Computed values

optB86b-vdW gives MoSSe bilayer undergoing AbA BcB → AbA CaC interlayer sliding, layers Se-Mo-S (lower) and S-Mo-Se (upper) counted from the bottom (-2% in-plane biaxial strain, sites labeled bottom to top, uppercase for anions and lowercase for cations) (remark: not checked against measurements; sensitive to the choice of valence shells) a shear DW energy (FK model) of 0.988 eV/nm, a tensile DW energy (FK model) of 1.576 eV/nm and a Frenkel–Kontorova width of a tensile-type domain wall of 6.53 nm.
rev-vdW-DF2 on r2SCAN+rVV10 geometries gives one Mn atom on free-standing graphene with a four-atom vacancy (one C plus its three nearest neighbours removed) whose 6 rim atoms each carry one H (remark: not checked against measurements) a ΔE‡ for passage through the sheet, relative to the landing site of 0.54 eV.
r2SCAN+rVV10 predicts that a single Y adatom on bare anatase TiO2(101) (remark: this method missed its lab check on metal adatoms; a lower site may have been missed; one such structure, met by chance) has an adsorption energy vs. the gas-phase atom in the incorporated or restructured geometry of -6.277 eV.
HISS gives an O vacancy with added S near the interface of amorphous HfO2 on amorphous InGaZnO4 (5.7 Å into the amorphous HfO2 from interface 1) (remark: one site in one model; a lower structure may be missing; the defect moves or rebonds away from this site; includes a wider rearrangement of the stack; its depth differs with its charge; not checked against measurements) a sulfur binding energy (positive when bound, relative to the free atom) for a charge-conserving reaction at q = +2 of 2.27 eV.
HSE06-D3(BJ)//r2SCAN+rVV10 with a ωB97M-V cluster correction gives the etch step (*C)2(*CH)CH + NF2(g) → (*C)2(*CH)C• + NHF2(g) (NF2• taking H) on diamond(100)-(2×1), with one H on each dimer atom (1.01 nm² cell) (remark: r2SCAN+rVV10 missed its lab check on barriers; semilocal DFT tends to lower or remove radicals' barriers) an activation energy Ea with respect to the adsorbed reactant state of 1.15 eV, an ETS (relative to separated reactants) of 1.06 eV and an overall energy barrier (largest increase from any state to a subsequent one, including desorption) of 1.43 eV.
B3LYP-D4/C-PCM predicts that the second transition state in the aqueous cleavage of the Si-O bond of Si(OH)-O at a corner of the cube Si8O12, whose other corners bear H (a cluster model of SiO2) by HF2⁻ (3 further explicit waters, etchant at 1 mol/L, associative path; at this point: Si-O breaks and H transfer) has a d(Si–O) for the bond to the leaving group of 2.028 Å.
r2SCAN+rVV10 predicts that the etch step (*Si)2CF2 → the surface without it + CF2(g) (CF2 leaving; once the site has reacted with 1 F2; C in place of the reacting Si atom) on F-Si(100) surface (2×1, 1 F on each dimer atom) (simulation box with 1.18 nm² in-plane area) (remark: its k-points omit Γ, so the gap may be too wide) has an E_HOMO − E_vac of the slab before reaction of -6.80 eV, an energy of the lowest unoccupied state of the initial slab, referenced to vacuum of -5.35 eV, a top of the slab's occupied states relative to vacuum at the end of the step, with any evolved gas removed of -6.70 eV and a vacuum-aligned lowest unoccupied level of the product slab, free of gaseous products of -5.78 eV.
LC-ωPBE-D3(BJ)/SMD//B3LYP-D4 predicts that the aqueous cleavage of the Si-O bond of Si-OH at a corner of the cube Si8O12, whose other corners bear H (a cluster model of SiO2) by water (3 further explicit waters, in pure water, associative path) (remark: this method missed its lab check) has a Gibbs energy of activation at 25 °C taken as the largest increase from the reactants or any preceding minimum of 93.1 kJ mol⁻¹ and a log10 of the pseudo-first-order Eyring rate constant per bond in s⁻¹ at 25 °C in pure water of -3.5.
HSE06//r2SCAN+rVV10 gives the reaction O(surface) + F2(g) → 2 F(surface) + 1/2 O2(g) on fluorinated monoclinic ZrO2(001), with 7.5 bridging F per nm², after replacing 1.9 O per nm² by 2 F each (1.07 nm² cell) (remark: not checked against measurements; a rebuilt layer, which a real surface needn't reach) an integral reaction energy at this coverage, averaged from zero coverage of -4.76 eV.
r2SCAN ΔSCF on r2SCAN+rVV10 geometries predicts that a Si atom (in Cl2Si; bonded to 2 Cl, and to N and Ti of the surface) of the adsorbed product of the step SiCl3* → SiCl2* + Cl* (earlier: Si2Cl6 dissociates at its bond to SiCl3; SiCl3 = trichlorosilyl) on clean TiN(100) slab (areal coverage of 0.86 per square nanometer) (remark: its lab check passed, but had no case like this; the program warned about the relaxation's electronic state; the product may have lower forms) has a BE(Si 2p3/2) relative to the Fermi edge with single-line experimental calibration of 101.14 eV.
RPBE ΔSCF on r2SCAN+rVV10 geometries gives an N atom (bonded to 2 C and Ta; one of 2 alike) of intact adsorbed Ta(NMe2)5 on clean W(110) (areal coverage of 0.88 per square nanometer) (remark: not checked against measurements; partly dissociated, with a bond stretched by over 18%; at best metastable, as a reacted form is lower; the hole is probably overscreened in this small cell; a charge-transfer final state, so the main line may lie higher) a core-level N 1s binding-energy shift (relative to N bonded to 2 C and Ta in gaseous Ta(NMe2)5, a mean over 5 such atoms, after adding the adsorbate-free surface's work function) of -0.12 eV.
HSE06 predicts that the zirconium-hydrogen pair (Zr_Si–H_i) in α-quartz silica (No. 154) (net magnetization 1 μB (q = 0), 0 μB (q = -1), metastable geometry for q = -1) (remark: one charge is never the lowest (negative U); such values missed their lab check) has a lattice relaxation energy in charge state 0, starting from the relaxed structure of charge state -1 of 3.00 eV and a lattice relaxation energy in charge state -1, starting from the relaxed structure of charge state 0 of 2.80 eV.
r²SCAN gives Bi at the Σ7 (321)[-111] symmetric tilt grain boundary in bcc Mo (one solute atom per 0.93 nm²) (remark: not checked against measurements) a ΔE_seg,FS from substitutional bulk Mo, solute in as-cleaved position, negative if bound of -3.59 eV.
harmonic transition-state theory on rev-vdW-DF2 predicts that the reaction CO* → C* + O* on Si-terminated NiSi2(111) precovered with 7.8 CO per nm² (slab area 1.15 × 10⁻¹⁴ cm² per cell) (remark: this method missed its lab check on clean surfaces' barriers; the layer has a lower arrangement that the search missed; the surface itself rearranges; the layer is metastable) has a log10 of the probability of reaction per impinging gas molecule at 300 °C, provided the layer does not block it of -12.1.
HISS predicts that V_Si near the SiO2/Si0.75Ge0.25(110) interface (Si0.75Ge0.25 pseudomorphic to Si) (8.7 Å into Si0.75Ge0.25 from interface no. 1, site having 3 Ge and 1 Si atoms as bonding partners) (remark: one site in one model; one charge is only metastable; the same calculation in HSE06 missed its lab check) has an Et − Ev (-1/-2), Si0.75Ge0.25 of 1.19 eV and an Et − Ev (-2/-3), Si0.75Ge0.25 of 1.44 eV.
r²SCAN predicts that molybdenum diffusing by the vacancy mechanism in hafnium carbide (No. 225) (on the Hf sublattice, in a pair with one Hf vacancy) has a Bader charge on Mo in the most stable configuration of 1.41 e, a μ(Mo) in the lowest-energy state of 0 Bohr magnetons, a defect-induced volume change upon relaxation, lowest-energy state of -2.5 Å³ and a closest Mo-C contact in the lowest-energy structure of 2.02 Å.